DFT results

We ran PBE on MgZrN₂ (I4₁/amd) and found that its shear modulus is 131 GPa and its Young's modulus is 317 GPa.